Calculations on In2Ga2As3Sb in P3m1, No. 156 with r²SCAN yield a calculated band gap E_g of 0.00 eV. With HSE06, we obtain for intermetallic NbRu4Al3 in Cmmm, No. 65 a calculated band gap E_g of 0.00 eV. With AM05, we obtain for Mg2YAsO6 in R3 (R3 order with 23% unlike pairs) a calculated band gap E_g of 3.77 eV. With r²SCAN, we obtain for CsRbPtC2 (cesium rubidium platinum carbide) in P3m1, No. 156 a calculated band gap E_g of 1.34 eV. Calculations on intermetallic Zr4Ru in R-3m, No. 166 with LDA yield a calculated band gap E_g of 0.00 eV. With optB86b-vdW+U+SOC, we obtain for NdPt2Si2 (neodymium platinum silicide) in I4/mmm, No. 139 a calculated band gap E_g of 0.00 eV. Calculations on Hg2Cd5STe6 in Cm, No. 8 (biaxially strained by -1.2% in the (001) plane) with GW (G0W0@r2SCAN) yield a calculated band gap E_g of 0.95 eV. Calculations on SrHg5P4 (strontium mercury phosphide) in P-3m1, No. 164 with r²SCAN yield a calculated band gap E_g of 0.00 eV.